Calculated properties

We ran r2SCAN on interstitial Si in β-silicon nitride (charge -2) (remark: such values missed their lab check) and found that its ΔEB(N 1s) w.r.t. perfect bulk (initial-state approx., 1 atom, 2.2 Å from defect center) is -1.02 eV, its ΔEB(N 1s) w.r.t. perfect bulk (initial-state approx., 1 atom, 2.5 Å from defect center) is -0.56 eV, its N 1s BE(defective) − BE(pristine), initial state only, 2-atom mean for the lower-valued of 2 kinds of site at 2.9 Å from the defect centre is -1.92 eV, its initial-state N 1s core-level binding energy shift relative to the pristine crystal, averaged over 2 atoms at 2.9 Å from the defect center (higher value of 2 inequivalent site types at that distance) is -0.84 eV, its ΔEB(N 1s) w.r.t. perfect bulk (initial-state approx., 1 atom, 3.0 Å from defect center) is -0.77 eV and its initial-state N 1s core-level shift (CLS) in binding energy vs. pristine bulk, mean over 2 atoms 3.3 Å from the defect centre is -0.68 eV.

We ran r2SCAN on O substituting for N in gallium nitride (GaN) (charge +1) (remark: such values missed their lab check) and found that its initial-state N 1s core-level shift (CLS) in binding energy vs. pristine bulk, mean over 11 atoms 3.2 Å from the defect centre is 0.49 eV.